Calculated properties

Crystal	Symmetry	Case	Theory	Remark	Result
RbNpBr₆	No. 12	-	r2SCAN+rVV10	-	magnetic moment per atom 0.00 Bohr magnetons per atom
ZnInGaO₄	No. 160	titanium substituting for zinc	HSE06	further charges may be stable	E(+2/+1) - E_VBM 2.92 eV; E_CBM - E(+2/+1) 0.11 eV; E(+1/0) - E_VBM 3.00 eV; E_CBM - E(+1/0) 0.03 eV
MgGe₀.₆₂₅Si₀.₃₇₅P₂	No. 122	randomly mixed alloy	r2SCAN	-	average first-neighbour Si–P interatomic distance 2.26 Å; average first-neighbour Ge–P interatomic distance 2.33 Å
Y₂ZnO₄	No. 12	zinc-on-yttrium antisite defect, Wyckoff 4i, x = 0.11, y = 0, z = 0.45, growth conditions giving the defect its lowest formation energy	r2SCAN with HSE06 band edges	-	energy of defect formation with the Fermi level at the gap centre 0.77 eV
CaPtSi	No. 14	neutral platinum vacancy defect, Pt-rich growth conditions	r2SCAN	-	defect formation energy 2.91 eV
SrMg₂S₃	No. 164	strontium-on-magnesium antisite defect	r2SCAN with HSE06 band edges	-	number of unpaired spins in charge state +1 1; number of unpaired spins in charge state 0 0.00
La₄ZnGa₃	No. 139	(114) surface plane, terminated by La₄ZnGa₃ over La₄ZnGa₃	r2SCAN	-	vacuum work function 3.20 eV
L12 Ni3Pd	Pm-3m	(110) surface, ending in half a plane of Ni over NiPd	r2SCAN	-	direction-averaged surface stress (tensile positive) 2.0 N/m
SrGaTeO₅	No. 15	(010) surface plane, terminated by half a plane of Te over 3 O	r2SCAN	-	direction-averaged surface stress (tensile positive) 2.3 N/m
BiSbMgO₆	No. 136	randomly mixed alloy	r2SCAN	-	E_f -1.66 eV atom⁻¹
BaZrN2	P4/nmm	N vacancy, site 2c at 0.25 0.25 0.68	r2SCAN with HSE06 band edges	further charges may be stable	full width at half maximum of the emission band at 300 K for hole capture at charge +1 0.33 eV
Ag₃Sb	No. 59	(001) surface plane, terminated by AgSb over 2 Ag	r2SCAN	-	direction-averaged surface stress (tensile positive) 2.0 N/m
2H-CuAlO₂	No. 194	silicon substituting for aluminum, in the growth limit that most favours this defect	r2SCAN with HSE06 band edges	-	energy of defect formation with the Fermi level at the gap centre 2.03 eV
ZnO	-	interstitial molybdenum (Moᵢ) diffusion, wurtzite, charge state +3, unpaired electrons: 3	RPA+ on HSE06's orbitals	In r2SCAN a form with the displaced host atom further from the guest, or the host further rearranged, lies up to 0.2 eV below the lowest compact form; this method missed its lab check	activation energy for migration in the (0 0 1) plane 1.25 eV
BiRhS	No. 198	-	r2SCAN with HSE06 band edges	-	p-type Fermi-level pinning energy relative to the valence band maximum -0.64 eV; n-type doping limit below the CBM -0.49 eV
Ba₁₃Bi₁₁O₃₆	No. 2	(-121) surface plane, terminated by Ba₂O (out of Ba₁₂O₁₀) over O and, on the other side, terminated by Ba₁₀O₉ (out of Ba₁₂O₁₀) over O	r2SCAN	-	averaged surface energy E_surf 0.74 J m⁻²; average tensile surface stress (τ_11 + τ_22)/2 0.1 N/m